Relaxed structures from a DFT study of these cases:
- a regular Si-Si bond with added F near the interface of SiO2 on Si(001) (model 2)
- a regular Si-Si bond near the interface of SiO2 on Si(001) (model 2)

They can include metastable forms and reference structures, such as a clean host or a free molecule. Learned potentials proposed many of the starting structures, and made any amorphous part.

A periodic cell (FH6O84Si167, net moment 1 μB), relaxed in r2SCAN:
258
Lattice="12.1738 0 0 0 12.1738 0 0.0833 -0.0539 29.9199" pbc="T T T"
H 12.109 8.188 0.051
Si 9.057 6.96 0.205
Si 7.011 10.753 0.534
Si 4.095 5.255 0.662
O 7.838 7.94 0.663
Si 0.926 0.411 0.795
O 8.593 5.581 0.917
H 3.512 1.243 1.107
Si 10.046 3.017 1.085
O 3.844 6.805 1.055
Si 11.151 7.765 1.088
O 2.032 11.427 1.139
Si 4.899 1.768 1.211
Si 0.009 4.107 1.217
Si 10.897 11.65 1.244
Si 7.299 8.851 1.937
O 2.97 9.108 1.884
Si 6.131 0.061 2.207
Si 8.718 4.601 2.225
Si 1.119 2.34 2.284
Si 4.722 3.766 2.365
Si 3.523 7.657 2.411
Si 9.904 1.155 2.469
Si 12.038 6.078 2.461
Si 10.978 9.666 2.459
Si 2.498 10.573 2.453
Si 6.722 4.287 3.53
Si 5.57 8.011 3.504
Si 7.912 0.674 3.628
Si 9.014 9.203 3.615
Si 4.336 11.508 3.612
Si 2.939 3.014 3.672
Si 1.778 6.687 3.702
Si 10.253 5.472 3.815
Si 0.618 10.234 3.824
Si 11.629 1.822 3.861
Si 6.111 6.14 4.896
Si 3.658 1.176 4.972
Si 7.29 2.491 4.985
Si 2.373 4.848 5.046
Si 9.618 7.364 5.039
Si 4.92 9.726 5.014
Si 8.471 11.009 5.013
Si 10.952 3.666 5.147
Si 0.027 12.12 5.121
Si 1.202 8.441 5.164
Si 5.467 1.846 6.348
Si 4.27 5.492 6.306
Si 1.87 0.58 6.41
Si 9.092 3.051 6.42
Si 7.838 6.723 6.404
Si 11.478 7.904 6.428
Si 3.082 9.107 6.399
Si 6.684 10.377 6.403
Si 10.313 11.559 6.398
Si 0.595 4.285 6.478
Si 6.075 0.03 7.739
Si 4.859 3.674 7.718
Si 3.659 7.285 7.743
Si 9.718 1.213 7.759
Si 1.225 2.414 7.766
Si 8.481 4.891 7.762
Si 12.119 6.104 7.81
Si 7.261 8.552 7.771
Si 10.911 9.747 7.774
Si 2.454 10.935 7.763
Si 7.903 0.605 9.112
Si 11.561 1.802 9.12
Si 3.037 3.057 9.114
Si 6.668 4.267 9.124
Si 1.807 6.734 9.115
Si 5.444 7.933 9.13
Si 9.089 9.148 9.131
Si 0.591 10.355 9.106
Si 4.258 11.591 9.107
Si 10.299 5.48 9.154
Si 12.17 -0.019 10.509
Si 3.635 1.218 10.485
Si 7.275 2.412 10.467
Si 10.923 3.623 10.471
Si 2.408 4.896 10.456
Si 6.081 6.116 10.478
Si 9.703 7.337 10.488
Si 1.189 8.557 10.494
Si 4.835 9.778 10.475
Si 8.511 10.977 10.504
Si 5.46 1.802 11.845
Si 9.1 2.99 11.827
Si 0.572 4.284 11.807
Si 4.244 5.5 11.806
Si 3.003 9.214 11.847
Si 6.657 10.394 11.822
Si 1.826 0.593 11.878
Si 7.896 6.748 11.856
Si 11.516 7.962 11.854
Si 10.351 11.544 11.894
Si 1.228 2.473 13.149
Si 4.876 3.661 13.146
Si 8.493 4.855 13.118
Si 3.629 7.359 13.112
Si 9.718 1.188 13.242
Si 12.074 6.105 13.155
Si 7.304 8.624 13.194
Si 6.015 -0.025 13.251
Si 10.949 9.737 13.327
Si 2.404 10.967 13.344
Si 1.771 6.743 14.387
Si 11.595 1.893 14.511
Si 3.077 3.041 14.494
Si 6.7 4.265 14.498
Si 10.243 5.48 14.531
Si 5.454 7.976 14.463
Si 7.855 0.542 14.583
Si 9.073 9.214 14.678
Si 4.25 11.524 14.738
Si 0.571 10.378 14.769
Si 2.531 4.978 15.68
Si 7.4 2.464 15.831
Si 6.204 6.184 15.752
Si 9.181 7.153 15.793
Si 10.985 3.712 15.893
Si 12.141 0.18 16.016
Si 3.672 1.298 15.972
Si 1.241 8.4 15.966
Si 4.865 9.593 16.085
Si 8.475 11.02 16.145
O 7.69 6.675 16.376
Si 4.178 6.027 17.03
Si 0.695 4.526 17.061
Si 10.088 0.304 17.232
Si 5.59 2.01 17.196
Si 9.338 2.621 17.195
Si 1.806 0.872 17.35
Si 3.294 8.25 17.317
Si 6.723 9.995 17.504
Si 12.11 7.478 17.699
O 0.388 5.936 17.894
O 5.382 3.388 18.04
H 2.192 11.889 18.197
O 6.045 0.906 18.294
O 10.588 7.55 18.297
Si 1.512 2.938 18.538
O 9.08 3.32 18.676
Si 4.294 4.391 18.696
F 0.643 8.451 18.766
O 3.21 8.502 18.947
O 10.264 10.054 18.89
O 2.966 3.515 19.018
Si 6.014 11.629 18.992
Si 10.582 11.583 19.316
Si 7.037 8.495 19.407
O 6.257 7.052 19.453
Si 10.132 8.567 19.487
O 4.528 11.405 19.605
O 8.593 8.243 19.824
O 12.133 11.762 19.797
O 0.581 2.884 19.862
O 4.864 4.912 20.114
O 7.08 11.621 20.219
Si 8.937 3.112 20.277
H 6.403 9.254 20.509
O 7.988 1.846 20.574
Si 3.04 8.315 20.557
O 9.669 11.976 20.604
Si 5.419 6.327 20.659
O 2.362 0.027 20.84
O 11.079 8.526 20.785
O 10.379 2.788 20.918
Si 8.183 0.305 21.019
O 8.298 4.401 21.022
Si 3.697 11.282 20.981
O 4.165 7.263 21.081
O 1.574 7.846 21.057
Si 11.948 2.694 21.239
O 3.303 9.746 21.246
Si 0.78 12.079 21.167
Si 0.073 7.84 21.668
O 0.197 1.254 21.835
O 11.772 6.298 21.757
O 6.379 5.958 21.914
O 0.622 10.882 22.212
O 4.619 11.754 22.216
Si 7.37 4.736 22.319
O 0.121 3.791 22.352
H 8.014 0.136 22.463
O 6.573 3.384 22.748
Si 12.027 5.256 22.951
O 12.201 8.575 23.123
Si 12.195 10.152 23.506
O 8.247 5.18 23.61
O 1.164 5.77 23.722
Si 4.604 0.007 23.77
O 4.949 1.577 23.806
O 10.703 10.735 23.761
O 10.817 5.314 24.006
Si 6.12 2.63 24.109
O 3.132 11.875 24.372
Si 9.447 4.773 24.625
O 5.705 11.397 24.639
O 9.591 3.16 24.735
O 7.356 1.839 24.813
O 0.963 10.431 24.802
O 8.206 10.643 24.766
O 5.597 6.36 24.944
O 6.328 8.88 24.949
O 3.246 5.179 25.019
Si 9.733 11.084 25.009
O 5.528 3.747 25.106
O 9.687 0.525 25.229
Si 1.664 5.388 25.193
Si 6.731 10.391 25.35
Si 8.856 1.903 25.436
Si 2.368 10.94 25.441
Si 4.757 5.095 25.5
O 0.975 3.969 25.615
Si 6.049 7.601 25.876
O 3.303 9.684 25.856
O 9.221 5.441 26.086
O 1.299 6.611 26.196
O 10.314 10.159 26.2
O 2.9 2.421 26.591
O 7.384 7.232 26.708
O 0.436 1.549 26.811
Si 1.368 2.9 26.776
O 2.112 11.727 26.827
O 4.865 7.914 26.932
O 8.769 2.226 27.014
O 6.678 10.537 26.982
O 4.742 5.174 27.117
H 3.62 2.676 27.179
Si 8.285 6.019 27.274
Si 3.727 8.998 27.27
O 12.017 8.495 27.487
Si 0.892 0.215 27.647
Si 1.095 7.428 27.583
Si 11.119 9.863 27.558
O 7.314 4.812 27.774
O 11.989 11.202 27.844
O 2.426 8.298 27.925
O 5.427 2.928 28.079
O 1.122 3.686 28.151
Si 5.775 4.518 28.157
O 5.501 0.302 28.253
O 4.403 10.072 28.292
Si 5.824 10.874 28.347
O 9.271 0.15 28.487
Si 8.869 1.72 28.529
O 9.152 6.604 28.517
O 0.914 6.28 28.73
O 9.988 9.781 28.743
Si 5.856 1.68 29.035
O 1.282 0.721 29.142
O 7.45 1.824 29.293
Si 1.301 4.789 29.297
O 9.87 2.65 29.393
O 5.486 5.136 29.614
Si 9.38 11.089 29.57
O 2.875 4.721 29.742

A periodic cell (FH6O84Si167, charge -1), relaxed in r2SCAN:
258
Lattice="12.1738 0 0 0 12.1738 0 0.0833 -0.0539 29.9199" pbc="T T T"
H 12.116 8.177 0.042
Si 9.065 6.949 0.195
Si 7.022 10.745 0.527
O 7.846 7.931 0.648
Si 4.103 5.246 0.655
Si 0.931 0.405 0.803
O 8.601 5.571 0.909
O 3.856 6.797 1.043
H 3.524 1.23 1.095
Si 10.055 3.006 1.076
Si 11.16 7.754 1.08
O 2.04 11.419 1.13
Si 4.909 1.758 1.205
Si 0.018 4.096 1.208
Si 10.904 11.64 1.244
Si 7.31 8.839 1.928
O 2.98 9.098 1.87
Si 6.14 0.05 2.201
Si 8.728 4.59 2.217
Si 1.128 2.332 2.283
Si 4.731 3.756 2.357
Si 3.534 7.648 2.402
Si 2.507 10.561 2.444
Si 9.913 1.147 2.466
Si 12.049 6.067 2.453
Si 10.988 9.653 2.454
Si 6.733 4.272 3.521
Si 5.581 7.998 3.494
Si 7.922 0.659 3.624
Si 9.025 9.186 3.609
Si 4.346 11.494 3.605
Si 2.951 3.003 3.667
Si 1.791 6.674 3.693
Si 10.266 5.457 3.808
Si 0.63 10.221 3.818
Si 11.639 1.811 3.86
Si 6.123 6.124 4.886
Si 3.671 1.162 4.965
Si 7.301 2.477 4.978
Si 2.385 4.836 5.04
Si 9.631 7.347 5.034
Si 4.932 9.711 5.006
Si 8.484 10.991 5.007
Si 10.965 3.654 5.145
Si 0.039 12.106 5.117
Si 1.216 8.428 5.159
Si 5.48 1.829 6.34
Si 4.284 5.476 6.3
Si 1.885 0.562 6.405
Si 9.105 3.033 6.415
Si 7.849 6.701 6.396
Si 11.494 7.885 6.423
Si 3.098 9.09 6.396
Si 6.697 10.358 6.397
Si 10.326 11.539 6.394
Si 0.61 4.269 6.474
Si 6.089 0.012 7.731
Si 4.874 3.656 7.71
Si 3.675 7.267 7.74
Si 9.73 1.194 7.754
Si 1.244 2.398 7.761
Si 8.494 4.87 7.757
Si 12.136 6.086 7.809
Si 7.272 8.528 7.761
Si 10.929 9.726 7.771
Si 2.473 10.919 7.761
Si 7.912 0.587 9.107
Si 11.579 1.779 9.109
Si 3.058 3.036 9.111
Si 6.681 4.246 9.12
Si 10.313 5.457 9.148
Si 1.826 6.71 9.116
Si 5.46 7.911 9.129
Si 9.101 9.117 9.118
Si 0.613 10.329 9.104
Si 4.279 11.575 9.107
Si 3.658 1.202 10.49
Si 7.281 2.392 10.469
Si 10.941 3.596 10.46
Si 2.432 4.87 10.456
Si 6.099 6.093 10.478
Si 9.72 7.313 10.483
Si 1.214 8.533 10.499
Si 4.854 9.759 10.472
Si 8.522 10.947 10.482
Si 12.192 12.133 10.498
Si 9.114 2.96 11.813
Si 0.594 4.245 11.794
Si 4.266 5.479 11.813
Si 11.538 7.926 11.849
Si 6.676 10.377 11.816
Si 1.848 0.566 11.874
Si 5.47 1.798 11.869
Si 7.916 6.717 11.855
Si 3.033 9.188 11.856
Si 10.364 11.509 11.859
Si 1.228 2.431 13.148
Si 8.53 4.821 13.113
Si 12.101 6.06 13.141
Si 3.67 7.335 13.128
Si 9.726 1.139 13.207
Si 4.885 3.661 13.188
Si 7.32 8.606 13.181
Si 10.975 9.72 13.301
Si 2.421 10.942 13.347
Si 6.027 12.127 13.255
Si 1.793 6.722 14.372
Si 11.578 1.832 14.482
Si 3.053 3.047 14.513
Si 6.745 4.264 14.516
Si 10.3 5.371 14.524
Si 5.501 7.955 14.488
Si 7.876 0.519 14.574
Si 9.099 9.187 14.643
Si 4.262 11.509 14.748
Si 0.591 10.323 14.763
Si 2.526 4.988 15.715
Si 7.448 2.446 15.829
Si 6.34 6.201 15.798
Si 9.36 7.148 15.79
Si 11.185 3.644 15.906
Si 12.146 0.13 15.987
Si 3.676 1.298 15.964
Si 1.146 8.315 15.973
Si 4.843 9.561 16.101
Si 8.485 10.987 16.137
O 7.849 6.688 16.401
Si 4.252 6.013 17.012
Si 9.426 2.641 17.137
Si 11.37 7.344 17.071
Si 10.106 0.277 17.232
Si 5.614 2.001 17.173
Si 1.777 0.906 17.31
Si 0.824 4.795 17.341
Si 3.212 8.188 17.281
O 11.664 5.797 17.473
Si 6.74 9.956 17.52
O 5.452 3.372 18.038
O 6.025 0.85 18.24
H 2.147 11.952 18.206
F 1.672 5.812 18.449
Si 1.526 2.961 18.539
O 11.312 8.188 18.459
O 9.128 3.374 18.612
Si 4.316 4.353 18.668
O 3.025 8.543 18.881
O 3.049 3.386 19.002
Si 6.021 11.609 19.002
O 9.833 10.18 19.245
Si 7.276 8.382 19.319
O 8.829 7.83 19.394
Si 10.466 11.662 19.401
O 6.255 7.108 19.473
Si 10.223 8.653 19.533
O 4.529 11.378 19.61
O 0.625 2.818 19.89
O 12.04 11.661 19.857
O 4.882 4.912 20.083
Si 8.93 3.214 20.207
O 7.061 11.711 20.251
O 7.898 2.005 20.5
Si 2.948 8.313 20.48
H 7.059 9.193 20.54
Si 5.38 6.345 20.624
O 9.647 0.108 20.662
O 2.311 0.007 20.805
O 10.359 2.883 20.89
O 1.45 7.911 20.941
Si 8.111 0.49 21.014
O 8.289 4.502 20.972
O 4.077 7.249 20.982
O 10.968 8.606 20.958
Si 3.649 11.261 20.954
Si 11.922 2.693 21.222
O 3.261 9.721 21.206
Si 0.735 12.065 21.175
Si 12.199 7.865 21.697
O 0.119 1.237 21.829
O 11.742 6.317 21.771
O 6.323 5.987 21.909
O 4.548 11.725 22.212
O 0.113 3.787 22.343
Si 7.357 4.785 22.278
O 0.656 10.9 22.272
H 7.914 0.369 22.463
O 6.6 3.412 22.731
Si 12.017 5.251 22.937
O 0.089 8.569 23.174
Si 12.217 10.149 23.542
O 8.247 5.222 23.573
Si 4.591 0.01 23.75
O 4.965 1.576 23.747
O 1.16 5.762 23.704
O 10.713 10.715 23.775
O 10.82 5.307 24.01
Si 6.123 2.639 24.072
O 3.134 11.911 24.407
Si 9.429 4.787 24.595
O 5.701 11.396 24.611
O 9.557 3.171 24.707
O 7.338 1.844 24.812
O 8.202 10.642 24.753
O 5.607 6.354 24.941
O 6.322 8.879 24.941
O 0.965 10.449 24.852
O 3.243 5.198 25.008
Si 9.728 11.085 25.002
O 5.507 3.741 25.073
O 9.676 0.529 25.205
Si 1.658 5.389 25.176
Si 6.723 10.394 25.33
Si 8.844 1.908 25.416
Si 4.754 5.092 25.484
Si 2.381 10.958 25.465
O 0.981 3.966 25.605
Si 6.049 7.6 25.869
O 3.321 9.699 25.858
O 9.204 5.448 26.062
O 1.288 6.611 26.181
O 10.296 10.172 26.21
O 2.912 2.427 26.57
O 7.381 7.24 26.711
O 0.45 1.544 26.804
Si 1.378 2.898 26.763
O 4.86 7.905 26.923
O 2.137 11.729 26.864
O 8.782 2.222 27
O 6.67 10.54 26.963
O 4.739 5.159 27.102
H 3.631 2.667 27.165
Si 8.282 6.019 27.261
Si 3.731 8.995 27.267
O 12.014 8.494 27.476
Si 1.092 7.425 27.569
Si 11.12 9.865 27.554
Si 0.899 0.217 27.655
O 7.311 4.808 27.756
O 11.995 11.201 27.839
O 2.423 8.296 27.91
O 5.43 2.917 28.067
O 1.135 3.682 28.14
Si 5.774 4.508 28.142
O 5.501 0.293 28.25
O 4.413 10.056 28.299
Si 5.83 10.866 28.341
O 9.28 0.145 28.479
Si 8.878 1.715 28.515
O 9.155 6.59 28.506
O 0.919 6.274 28.715
O 9.997 9.777 28.746
Si 5.862 1.673 29.028
O 1.273 0.729 29.149
O 7.457 1.819 29.273
Si 1.306 4.783 29.288
O 9.877 2.643 29.382
O 5.489 5.127 29.599
Si 9.388 11.087 29.569
O 2.88 4.718 29.733

A periodic cell (FH6O84Si167, net moment 1 μB), relaxed in HSE06:
258
Lattice="12.1738 0 0 0 12.1738 0 0.0833 -0.0539 29.9199" pbc="T T T"
H 12.09 8.158 0.072
Si 9.041 6.94 0.222
Si 7.024 10.746 0.549
Si 4.103 5.247 0.68
O 7.827 7.919 0.685
Si 0.925 0.404 0.838
O 8.591 5.564 0.941
H 3.522 1.226 1.141
Si 10.051 3.007 1.114
O 3.868 6.792 1.086
Si 11.134 7.745 1.111
Si 4.909 1.754 1.235
Si 0.01 4.099 1.242
O 2.032 11.423 1.172
Si 10.901 11.638 1.28
O 2.969 9.091 1.906
Si 7.299 8.839 1.952
Si 6.14 0.045 2.224
Si 8.722 4.587 2.248
Si 1.118 2.332 2.31
Si 4.729 3.751 2.38
Si 3.527 7.645 2.433
Si 9.909 1.144 2.498
Si 12.031 6.065 2.486
Si 10.976 9.647 2.48
Si 2.5 10.555 2.473
Si 6.726 4.264 3.547
Si 5.574 7.999 3.521
Si 7.915 0.656 3.649
Si 9.013 9.185 3.631
Si 4.343 11.488 3.624
Si 2.946 2.996 3.686
Si 1.778 6.668 3.715
Si 10.253 5.453 3.838
Si 0.619 10.212 3.84
Si 11.634 1.808 3.885
Si 6.111 6.116 4.903
Si 3.662 1.153 4.981
Si 7.289 2.47 5.002
Si 4.922 9.708 5.028
Si 8.473 10.988 5.027
Si 2.371 4.826 5.055
Si 9.615 7.345 5.052
Si 0.029 12.098 5.133
Si 10.952 3.646 5.167
Si 1.201 8.417 5.176
Si 4.269 5.466 6.311
Si 1.874 0.552 6.418
Si 5.467 1.819 6.357
Si 9.094 3.022 6.434
Si 7.835 6.691 6.408
Si 11.479 7.876 6.435
Si 3.083 9.08 6.405
Si 6.688 10.35 6.412
Si 10.317 11.532 6.407
Si 0.598 4.258 6.49
Si 6.078 0.001 7.742
Si 4.853 3.646 7.722
Si 3.655 7.256 7.745
Si 9.723 1.183 7.768
Si 1.226 2.383 7.774
Si 8.48 4.861 7.767
Si 12.118 6.076 7.816
Si 7.254 8.515 7.767
Si 10.912 9.717 7.777
Si 2.455 10.903 7.768
Si 7.907 0.567 9.112
Si 11.566 1.765 9.13
Si 3.036 3.023 9.122
Si 6.664 4.235 9.12
Si 1.805 6.702 9.119
Si 5.439 7.901 9.128
Si 9.085 9.097 9.115
Si 0.592 10.318 9.108
Si 4.265 11.553 9.105
Si 10.3 5.444 9.155
Si 3.637 1.173 10.479
Si 7.272 2.377 10.455
Si 10.926 3.59 10.474
Si 2.402 4.863 10.459
Si 6.074 6.082 10.468
Si 9.706 7.299 10.484
Si 1.187 8.521 10.498
Si 4.835 9.742 10.476
Si 8.503 10.915 10.48
Si 12.17 12.11 10.513
Si 5.462 1.759 11.832
Si 9.095 2.948 11.811
Si 0.569 4.254 11.817
Si 4.242 5.467 11.799
Si 7.891 6.709 11.835
Si 3.002 9.179 11.844
Si 6.662 10.35 11.819
Si 1.837 0.538 11.875
Si 11.517 7.915 11.858
Si 10.338 11.453 11.864
Si 1.227 2.42 13.127
Si 4.87 3.618 13.122
Si 8.485 4.82 13.091
Si 3.633 7.327 13.103
Si 9.671 1.089 13.17
Si 12.069 6.072 13.178
Si 7.317 8.578 13.183
Si 6.013 12.109 13.241
Si 10.951 9.677 13.341
Si 2.404 10.913 13.359
Si 11.564 1.72 14.384
Si 1.784 6.731 14.391
Si 5.464 7.945 14.445
Si 3.074 3.008 14.474
Si 6.693 4.226 14.466
Si 10.22 5.418 14.522
Si 7.847 0.497 14.579
Si 9.075 9.148 14.69
Si 4.26 11.485 14.733
Si 0.576 10.308 14.798
Si 10.907 3.498 15.696
Si 2.522 4.95 15.656
Si 6.181 6.138 15.72
Si 7.375 2.431 15.814
Si 3.66 1.264 15.947
Si 9.17 7.081 15.857
Si 12.141 0.13 15.997
Si 1.36 8.377 16.025
Si 4.952 9.578 16.075
Si 8.492 10.98 16.137
O 7.653 6.614 16.364
Si 0.563 4.348 16.811
Si 4.171 6.024 17.007
Si 10.097 0.263 17.213
Si 5.56 1.982 17.173
Si 9.319 2.56 17.159
O 11.869 5.697 17.237
Si 1.787 0.895 17.323
Si 3.383 8.291 17.301
Si 6.787 9.966 17.529
Si 0.24 7.143 17.673
O 5.301 3.327 18.048
O 6.073 0.858 18.219
H 2.154 11.932 18.203
Si 1.448 2.993 18.467
O 11.241 7.851 18.475
O 9.118 3.313 18.625
Si 4.257 4.397 18.664
F 1.396 6.701 18.698
O 3.181 8.667 18.899
O 2.877 3.603 18.971
O 10.104 10.109 19.01
Si 6.042 11.622 18.992
Si 10.551 11.625 19.345
Si 7.265 8.406 19.357
O 6.277 7.103 19.464
O 8.824 7.915 19.503
Si 10.285 8.6 19.511
O 4.555 11.452 19.613
O 0.478 2.967 19.761
O 12.108 11.731 19.826
O 4.855 4.94 20.063
Si 8.917 3.163 20.229
O 7.091 11.662 20.228
O 7.944 1.917 20.526
Si 3.039 8.402 20.499
Si 5.396 6.354 20.62
H 6.957 9.212 20.558
O 9.67 12.123 20.611
O 2.358 0.032 20.804
O 10.337 2.861 20.928
O 11.053 8.674 20.919
Si 8.164 0.394 21.011
O 8.254 4.452 20.958
O 4.113 7.28 20.981
O 1.527 8.063 20.966
Si 3.714 11.328 20.98
Si 11.92 2.776 21.175
Si 0.781 12.13 21.16
O 3.389 9.78 21.252
Si 0.098 7.965 21.712
O 0.219 1.346 21.752
O 11.83 6.417 21.781
O 6.333 5.973 21.893
O 4.594 11.827 22.228
O 0.123 3.885 22.266
Si 7.352 4.765 22.28
O 0.64 11.007 22.283
H 7.994 0.246 22.457
O 6.58 3.409 22.736
Si 12.035 5.319 22.934
O 0.121 8.667 23.178
O 8.252 5.202 23.559
Si 12.228 10.241 23.558
O 1.161 5.78 23.747
Si 4.62 0.047 23.787
O 4.971 1.612 23.828
O 10.717 10.77 23.799
O 10.804 5.346 23.964
Si 6.135 2.673 24.109
O 3.168 11.922 24.429
Si 9.437 4.814 24.598
O 5.734 11.416 24.617
O 7.369 1.898 24.828
O 9.593 3.206 24.754
O 8.221 10.66 24.803
O 0.978 10.528 24.859
O 3.236 5.202 25.043
O 5.58 6.396 24.956
O 6.335 8.902 24.967
Si 9.741 11.119 25.039
O 5.532 3.794 25.088
O 9.683 0.561 25.232
Si 1.654 5.397 25.218
Si 6.737 10.413 25.362
Si 8.867 1.944 25.451
Si 4.75 5.124 25.507
Si 2.393 10.999 25.495
O 0.968 3.98 25.64
Si 6.041 7.626 25.891
O 3.301 9.724 25.898
O 9.195 5.492 26.054
O 1.283 6.617 26.22
O 10.33 10.205 26.232
O 2.897 2.454 26.601
O 7.367 7.25 26.73
Si 1.366 2.916 26.802
O 0.441 1.564 26.855
O 4.856 7.936 26.941
O 2.144 11.776 26.884
O 8.794 2.235 27.035
O 6.659 10.562 26.99
O 4.748 5.181 27.123
H 3.612 2.669 27.206
Si 8.274 6.033 27.273
Si 3.724 9.015 27.297
O 12.021 8.509 27.51
Si 1.093 7.437 27.604
Si 11.134 9.883 27.584
Si 0.905 0.235 27.693
O 7.308 4.819 27.765
O 2.425 8.304 27.938
O 12.018 11.208 27.877
O 5.424 2.93 28.097
O 1.128 3.706 28.174
Si 5.775 4.518 28.16
O 5.491 0.304 28.285
O 4.411 10.068 28.331
Si 5.824 10.881 28.369
O 9.281 0.161 28.522
Si 8.875 1.727 28.549
O 9.135 6.591 28.532
O 0.92 6.292 28.754
O 10.004 9.797 28.765
Si 5.856 1.684 29.052
O 1.273 0.735 29.191
O 7.449 1.825 29.292
Si 1.3 4.801 29.324
O 9.865 2.651 29.427
O 5.482 5.126 29.619
Si 9.391 11.096 29.597
O 2.867 4.73 29.782
